DFT results

[DFT-r2SCAN] Sr2RhCuAl4 in Amm2: interband part of Im ε(ω) at a photon energy of 0.5 eV = 77, interband part of Im ε(ω) at a photon energy of 0.75 eV = 55, interband part of Im ε(ω) at a photon energy of 1 eV = 30, interband part of Im ε(ω) at a photon energy of 1.25 eV = 21, interband part of Im ε(ω) at a photon energy of 1.5 eV = 15, interband part of Im ε(ω) at a photon energy of 2 eV = 8.8